DFT results

As dangling bond (backed by two Ga) with O in place of the As near the interface of Al2O3 on As-terminated GaAs(001), 0.7 Å deep in GaAs, interface 1, top As-terminated GaAs(001)/Al2O3 interface by HSE06 (remark: one site in one model; one charge is only metastable; the defect moves or rebonds away from this site; the carrier is trapped on other atoms nearby; its depth differs with its charge; this method missed its lab check) -> thermodynamic charge-state transition energy (+2/+1) from the valence band top of GaAs -0.99 eV
As replacing Ga near the interface between a HfO2 overlayer and GaAs(110), site 1.1 Å inside GaAs from interface 2, where the lower (110) face of GaAs meets HfO2, with 3 As and 1 O nearest neighbours by TASK (remark: one site in one model; one charge is only metastable; the same calculation in HSE06 missed its lab check) -> thermodynamic charge-state transition energy (+2/0) from the valence band top of GaAs -0.15 eV, thermodynamic charge-state transition energy (+1/0) from the valence band top of GaAs -0.37 eV